DFT results

Formula	Case	Method	Remark	log10 of the upper limit to the total single-step unimolecular decomposition rate in s⁻¹ at 100 °C	log10 of the upper limit to the total single-step unimolecular decomposition rate in s⁻¹ at 200 °C	log10 of the upper limit to the total single-step unimolecular decomposition rate in s⁻¹ at 300 °C	log10 of the upper limit to the total single-step unimolecular decomposition rate in s⁻¹ at 400 °C	Temperature at which the upper bound on the total single-step unimolecular decomposition rate constant reaches 0.01 s⁻¹ [°C]
gaseous WO2I2	10 Pa in N2 diluent (100 Pa)	unimolecular rate theory on CCSD(T)//PBE0-D3(BJ)	the same calculation in ωB97M-V missed its lab check on main-group rates	-27.0	-18.3	-12.8	-9.0	740
gaseous Al(EtCp)Cl2	10 Pa in N2 diluent (100 Pa)	unimolecular rate theory on ωB97M-V//PBE0-D3(BJ)	this method missed its lab check on main-group rates	-15.3	-9.3	-5.4	-2.6	425